DFT results

[DFT-r2SCAN] Ni₅SbZn₂ [I4/mmm]: free-carrier plasma energy without interband screening = 4.59 eV, smallest principal Drude plasma energy ħω_p = 4.32 eV, lowest-energy plasmon = 16.80 eV, localised surface plasmon Q factor (−ε1/ε2) for 633 nm light = 0.50, solar absorptivity of the opaque material = 39 %, visible light transmission (VLT) through a 10 nm film = 32 %
[DFT-r2SCAN] AgBiF₅Rb [C2/c]: electron occupation of the 6p subshell per bismuth atom = 1.0, centroid of the occupied Bi 6p PDOS (E_VBM = 0) = -5.01 eV, electron occupation of the 2p subshell per fluorine atom = 5.7, centroid of the occupied F 2p PDOS (E_VBM = 0) = -3.68 eV
[DFT-r2SCAN] MgNi₂Sc₆ [Immm]: NN Ni–Ni separation = 2.35 Å, Sc–Ni nearest-neighbor distance = 2.54 Å, Sc–Mg nearest-neighbor distance = 2.90 Å
[r²SCAN+rVV10] Cl₄F₆Ir [P2₁/c]: ΔEf = -1.12 eV atom⁻¹